When SiBr₂I₂* dissociation to SiBrI₂* + Br* over the hexagonal MoSi₂(101̄1) surface with Si termination is calculated with harmonic transition-state theory on r²SCAN+rVV10//rev-vdW-DF2 (remark: the same calculation in rev-vdW-DF2 missed its lab check on barriers; the surface itself rearranges), the decadic logarithm of the forward rate coefficient in s⁻¹ at 200 °C is 6.9, the decadic logarithm of the forward rate coefficient in s⁻¹ at 300 °C is 8.0, the decadic logarithm of the forward rate coefficient in s⁻¹ at 400 °C is 8.7, the 300 °C reverse rate constant per site at unit coverages, log10(k/s⁻¹) is -5.1 and the log10 of the probability of reaction per surface impingement from the gas at 300 °C is -4.1.
When tetragonal (P42/nmc) ZrO2 with Ga on 12.5% of the cation sites and compensating vacancies on 3.12% of the O sites (clamped to the polar phase's (001) plane at -2% biaxial strain, in its own lowest orientation, one quasi-random Zr28Ga4O62 cell) is calculated with r²SCAN (remark: not checked against measurements; the tetragonal cell is distorted, and is tetragonal only on average), the min(apc, bpc, cpc) is 4.953 angstrom, the intermediate edge length of the pseudocubic cell is 5.177 angstrom and the largest of the three pseudocubic cell lengths is 5.183 angstrom.
We ran RPBE ΔSCF on r²SCAN+rVV10 geometries on a C atom (bonded to H, C and N, and to Co of the surface; one of 2 alike) of intact adsorbed pyrrole on pristine Co(0001) (coverage 1.19 per nm²) (remark: its lab check passed, but had no case like this) and found that its EB(C 1s) (EF = 0, calibrated to one experimental line) is 285.32 eV.
When tetragonal (P42/nmc) ZrO2 with Mn on 9.38% of the cation sites and compensating vacancies on 4.69% of the O sites (stress-free, one quasi-random Zr29Mn3O61 cell) is calculated with HSE06 on r²SCAN+rVV10 geometries (remark: the same calculation in r2SCAN+rVV10 missed its lab check; a more distorted form of the stress-free polar phase is lower; an electronic state is unsure), the energy relative to the polar orthorhombic Pca2_1 phase is -32.3 meV per formula unit.
When one triplet O2 molecule in non-crystalline Si₄O₅N₂ (at one cell's bottleneck, in a ring of 7 Si, 2 N and 5 O atoms, centred 2.02 Å from the nearest atom of the undisturbed glass, closest contact O to N 2.32 Å) is calculated with transition-state theory on r²SCAN+rVV10 (remark: not checked against measurements; a learned potential made the glass; the search can miss sites where the gas takes an electron or reacts; uncertain by an order of magnitude or more; a real film may be far more permeable), the log₁₀ gas permeability in mol·m/(m²·s·Pa), that cell, dilute limit, 25 °C is -51.0, the log₁₀ gas permeability in mol·m/(m²·s·Pa), that cell, dilute limit, 200 °C is -37.9, the log₁₀ gas permeability in mol·m/(m²·s·Pa), that cell, dilute limit, 400 °C is -31.3 and the log₁₀ gas permeability in mol·m/(m²·s·Pa), that cell, dilute limit, 900 °C is -24.4.
When a Zn atom (bonded to 4 O; 3.52 Å from the defect) at interstitial H (charge -1; as H on metal; nearest metals In at 1.9 Å, In at 2.1 Å, Ga at 3.1 Å, Ga at 3.1 Å and Zn at 3.4 Å) in amorphous InGaZnO4 of low density (5.24 g/cm³) is calculated with HSE06 on r²SCAN geometries (remark: such values missed their lab check; a learned potential made the glass; usually not the lowest form at this charge), the ⁶⁷Zn quadrupolar coupling constant C_Q is 21.4 MHz.
When N(CH₃)₂ loss from surface-bound Al(N(CH₃)₂), with both fragments remaining adsorbed, on Al/Ir-terminated IrAl(110) is calculated with RPBE//rev-vdW-DF2 (remark: this method puts whole depositions too far uphill), the ΔE of reaction with adsorbates at infinite separation is 1.48 eV.
When an aluminum–hydrogen defect pair (Al_Hf–Hᵢ) in ordered Hf₀.₅Zr₀.₅O₂ (Pc) (an ordered alloy, in its lowest form at each charge) is calculated with HSE06 (remark: not checked against measurements), the ΔEf (q = 0) at a hydrostatic volume change ΔV/V0 = -1.5% is -24 meV, the ΔEf (q = 0) at a hydrostatic volume change ΔV/V0 = +1.5% is 8 meV, the E_form(ε_biax = -2%) − E_form(ε_biax = 0), (001) plane, q = 0 is -127 meV, the E_form(ε_biax = +2%) − E_form(ε_biax = 0), (001) plane, q = 0 is -1 meV, the ΔEf (q = 0) at -1% strain under uniaxial stress along [100] is 50 meV and the ΔEf (q = 0) at +1% strain under uniaxial stress along [100] is -64 meV.